First-principles data

Crystal; Symmetry; System; Method; Lattice parameter along the a axis [Å]; Unit-cell parameter b [Å]; Lattice parameter c [Å]; Mean distance between the dopant and its 3 nearest neighbours [Å]; Volume change per atom [%]
orthorhombic TaMo2ReS8; No. 44; S-site Sb (site 4 of 4), 6.25% Sb doping; PBE+D3(BJ); 3.173; 24.58; 5.494; 2.768; 2.133